At the HSE12s level, Mo_W (site 1 of 3) in W2N3 (Cm, no. 8) (1 in 12) (remark: doubtful: the average over energy may be far from the value at the Fermi level itself, and can even change the other way) shows a density of states within about 0.4 eV of the Fermi energy of 0.041 states/eV per atom.
According to SOGGA, V_Ga (q = 0) (8-fold site) in Ca3Cu2Ga9 (C2/m, no. 12) (28-atom cell) has a density of states within about 0.4 eV of the Fermi energy of 0.331 states/eV per atom.
According to DFT-LDA, Cd_In in Hf6PdIn2 (P-62m, no. 189) (1 in 6) has a density of states within about 0.4 eV of the Fermi energy of 1.030 states/eV per atom.
According to HSE12, a neutral Co vacancy in TiCoSn (P63/mmc) (36-atom cell) has a density of states within about 0.4 eV of the Fermi energy of 0.484 states/eV per atom.